DFT results

At the DFT-LDA level, the (11-20) surface of GaAlNAs in P3m1 (3.5 Å film) shows an electron affinity χ of 3.32 eV.